DFT results

According to r²SCAN, a neutral niobium vacancy in wolframite-type gallium niobate (under niobium-rich conditions) has a unrelaxed formation energy of 18.22 eV and a change of net moment of 1 μB.
According to r²SCAN, a neutral zinc vacancy in stannite copper zinc germanium selenide (I4̄2m, #121) (under zinc-rich conditions) has a unrelaxed formation energy of 1.70 eV and a change of net moment of 0.0 μB.
According to r2SCAN+rVV10, a neutral zinc vacancy in cubic ZnCd₇Te₈ (F4̄3m, #216) (under zinc-rich conditions) has a unrelaxed formation energy of 2.86 eV and a change of net moment of 0.0 μB.
At the r²SCAN level, a neutral lanthanum vacancy in orthorhombic Y₇LaO₁₂ (I2₁2₁2₁, #24) (under lanthanum-rich conditions) shows a unrelaxed formation energy of 14.68 eV and a change of net moment of 1 μB.
At the r²SCAN level, a neutral arsenic vacancy in rhombohedral Ga₂CaAs₂ (R3̄m, #166) (under arsenic-rich conditions) shows a unrelaxed formation energy of 3.58 eV.
At the r2SCAN+rVV10 level, a neutral indium vacancy in rhombohedral InSb₂Te₄ (R3̄m, #166) (under indium-rich conditions) shows a unrelaxed formation energy of 0.66 eV.
According to r²SCAN, a neutral oxygen vacancy in trigonal ZnCdSr₂O₂Se₂ (P3m1, #156) (Wyckoff position 1c at (2/3, 1/3, 0.54), O-rich limit) has a unrelaxed formation energy of 4.68 eV and a change of net moment of 0.0 μB.
According to r²SCAN, a neutral titanium vacancy in cubic AlTiAu₂ (Fm3̄m, #225) (under titanium-rich conditions) has a unrelaxed formation energy of 1.00 eV and a change of net moment of 0.0 μB.
According to r²SCAN, a neutral lanthanum vacancy in monoclinic ZrMnLa₂S₆ (P2₁/c, #14) (under lanthanum-rich conditions) has a unrelaxed formation energy of 9.23 eV and a change of net moment of 1 μB.
According to r²SCAN, a neutral V vacancy in V2NiRh5 (I4/mmm) (V-rich) has a unrelaxed formation energy of 2.96 eV and a change of net moment of -1.2 μB.
At the r²SCAN level, a neutral Al vacancy in MoAl5 (P6322) (site 6g at 0.66 0 0, Al-rich) shows a unrelaxed formation energy of 2.35 eV and a change of net moment of 0.0 μB.
At the r²SCAN level, a neutral Ca vacancy in SrCaSn2O6 (Pmn21) (Ca-rich) shows a unrelaxed formation energy of 11.23 eV and a change of net moment of 2 μB.
At the r²SCAN level, a neutral Ga vacancy in ZnInGaO4 (R3m) (Ga-rich) shows a unrelaxed formation energy of 9.94 eV and a change of net moment of 3 μB.
According to r2SCAN+rVV10, a neutral germanium vacancy in trigonal Ge₂Sb₂Se₅ (P3̄m1, #164) (under germanium-rich conditions) has a unrelaxed formation energy of 0.32 eV and a change of net moment of 0.0 μB.
According to r²SCAN, a neutral copper vacancy in orthorhombic CuBa₂O₃ (Immm, #71) (under copper-rich conditions) has a unrelaxed formation energy of 3.59 eV and a change of net moment of 1 μB.
According to r²SCAN, a neutral oxygen vacancy in mullite-type Ga₄Bi₂O₉ (O-rich chemical potentials, position 8i, (x, y, z) = (0.13, 0.79, 0.24)) has a unrelaxed formation energy of 4.84 eV and a change of net moment of 0.0 μB.